First-principles data

r2SCAN run on amorphous Ga2O3, O atom (bonded to 3 Ga; 3.22 Å from the defect) at interstitial H (charge +1; as a hydroxyl; nearest metals Ga at 2.3 Å, Ga at 2.4 Å, Ga at 2.5 Å, Ga at 2.7 Å and Ga at 3.1 Å) (remark: such values missed their lab check; a learned potential made the glass) finished: oxygen-17 quadrupolar coupling C_Q = 7.12 MHz, quadrupole asymmetry parameter η = 0.19